Computed values

HSE06-D3(BJ) run on α-cristobalite SiO2(101) with 4.9 NH2 per nm², band of the N-H stretch of weakly hydrogen-bonded NH2 bonded to Hf and Si (one mode per cell) at the reacting site after the step N-H* + HfCl4 → N-HfCl3* + HCl, 1.6 nm² cell (remark: one of several forms of this termination; the product may have lower forms) finished: mean length of the stretching bonds = 1.021 Å